Computed values

Task: estimate the B3LYP-D4/C-PCM with 12 explicit outer waters result for [VF2(OH)2(H2O)2]- in aqueous media (octahedral, triplet).
Answer: average V–F bond length 1.974 angstrom, V–O(H) bond length (avg.) 1.931 angstrom, mean V–O(aqua) distance 2.155 angstrom, no. of H-bonds donated to outer H₂O 4 and no. of H-bonds accepted from outer H₂O 7